formula; symmetry; system; functional; result
K2Ca3Co8Ge8; I4/mmm; -; HSE06; calculated VBM–CBM gap 0.00 eV
SnV2Br6; P321; -; r²SCAN+rVV10; "mass density 4.42 g cm⁻³; cohesive energy per atom 3.50 eV/atom"
Sr4Ti4CN7; P-42m; (001) facet; r²SCAN; surface energy σ 0.75 J/m2
ordered CaSe0.5S0.5; P63/mmc; -; r²SCAN+rVV10; "mass density 3.25 g cm⁻³; energy relative to the most stable decomposition products 41 meV per atom; cohesive energy per atom 4.92 eV/atom"